We ran r²SCAN ΔSCF on r²SCAN+rVV10 geometries on a C atom (in C6H16NSi; bonded to 3 H and C; one of 2 alike) of the adsorbed product of the step O-H* + SiMe3(NEt2) → O-SiMe2(NEt2)* + CH4 on OH-terminated amorphous SiO2 (4.1 OH nm⁻²) (adsorbed at a surface density of 0.69 × 10¹⁴ per cm²) (remark: not checked against measurements; one small patch, and a learned potential made the glass; the surface is metastable, as it has a lower form; the product may have lower forms) and found that its core-level C 1s binding-energy shift (relative to C bonded to 3 H and C in gaseous SiMe3(NEt2)) is -0.18 eV.